- diindium selenide (In<sub>2</sub>Se) (P6<sub>3</sub>/mmc), neutral missing Se atom (VSe), 24-atom simulation cell: r²SCAN density of states within about 0.4 eV of the Fermi energy 0.320 states/eV per atom
- TiNb (I4/mmm), neutral Nb-on-Ti antisite (next to 6 Nb and 8 Ti), 32-atom cell: PBEsol density of states within about 0.4 eV of the Fermi energy 1.617 states/eV per atom
- Hf2CrN3 (P-3m1), Co substituting for Cr, 1 in 8: r²SCAN density of states within about 0.4 eV of the Fermi energy 0.251 states/eV per atom, spin polarisation near the Fermi level -25.16 %, maximum local spin moment 2.266 Bohr magnetons
- LaRuPdSi2 (I-4m2), (100) surface, 10.3 Å film: PBEsol work function Φ 3.96 eV
- InF3 (R-3c), Mg substituting for In, under -1.5% of biaxial strain in the (0001) plane, 1 in 8: LDA net spin magnetization integrated over the cell 1 Bohr magnetons, maximum local spin moment 0.107 Bohr magnetons
- Y<sub>3</sub>Bi<sub>2</sub>S (11-20) surface (P-3m1), slab thickness = 8.4 Å: HSE06 (remark: doubtful: it includes the strain energy of another functional's geometry) surface energy γ 0.87 J m⁻²
- MoPt<sub>3</sub> (100) surface (I4/mmm), slab thickness = 5.8 Å: PBEsol surface energy γ 2.75 J m⁻²
- Hf<sub>3</sub>RuPd<sub>2</sub> (110) surface (P4/mmm), slab thickness = 4.5 Å: r²SCAN surface energy γ 1.66 J m⁻²